Simulation summary

Compound  System  Theory  Remark  Core-level N 1s binding energy (from the vacuum level of the adsorbate-free surface, calibrated to one measured line) [eV]  Core-level N 1s binding-energy shift (relative to the substrate's own line) [eV]
bare (0001)-oriented β-Si$_3$N$_4$ surface  surface N atom (bonded to 2 Si, and to C of the adsorbate; 0.4 Å below the adsorbate-free surface's top heavy atom) beside intact adsorbed RuCp2, areal coverage of 0.67 per square nanometer  HSE06 ΔSCF on r²SCAN+rVV10 geometries  its lab check passed, but had no case like this; the surface is metastable, as it has a lower form; partly dissociated, with a bond stretched by over 18%  403.12  0.47